Calculated properties

HSE06@PBE gives Ga2SeS [P63mc] (under uniaxial strain of +2% in the [1-100] direction) a computed electronic band gap of 1.79 eV.
rev-vdW-DF2 predicts that Sn2SeCTe5 [P3m1] (at 2 GPa) has a computed electronic band gap of 0.00 eV.
PBEsol predicts that ScGaN2 [R-3m] has a computed electronic band gap of 1.38 eV.
LDA predicts that Ni3TeP3Cl3 [R3] (under uniaxial strain of +1.6% in the [0001] direction) has a computed electronic band gap of 0.00 eV.
r2SCAN predicts that a 2D form of Ga2SbPSe6 has a computed electronic band gap of 0.98 eV.
PBE0@PBE predicts that Mg2ZrGeO6 [R3] has a computed electronic band gap of 6.60 eV.
PBE predicts that Ta3Nb3Si2 [R32] has a computed electronic band gap of 0.00 eV.
HSE06@PBE gives hexagonal MoTe2 (+2% biaxial strain parallel to (0001), zero out-of-plane strain) a computed electronic band gap of 1.06 eV. As measured, unstrained MoTe2 (P63/mmc) has a band gap of 1.0 eV (indirect, bulk).